Calculations on a neutral Zn-site vacancy (V_Zn) (site 1 of 2) in MnNiZn₆ (P4/mmm, tetragonal) (32-site supercell) with DFT (PBEsol) yield a density of states within about 0.4 eV of the Fermi level of 0.426 states/eV per atom, a spin polarisation near the Fermi level of -12.82 %, a net spin moment of the cell of 11.66 μB and a largest spin moment on one atom of 3.052 μB.

Calculations on the neutral H interstitial (Hᵢ) in MnNi₆Zn (P6̄m2, hexagonal) (24-site supercell) with r2SCAN+rVV10 yield a density of states within about 0.4 eV of the Fermi level of 0.698 states/eV per atom, a spin polarisation near the Fermi level of -46.91 %, a net spin moment of the cell of 20.6 μB and a largest spin moment on one atom of 3.614 μB.

Calculations on neutral Ca on the Mg site (Ca_Mg) in CaMg₂Zn₉ (C2/m, monoclinic) (36-site supercell) with HISS yield a density of states within about 0.4 eV of the Fermi level of 0.242 states/eV per atom.

Calculations on Ba₂InTe₄ (P2₁/m, monoclinic) with TASK (remark: doubtful) yield a density of states within about 0.4 eV of the Fermi level of 0.017 states/eV per atom.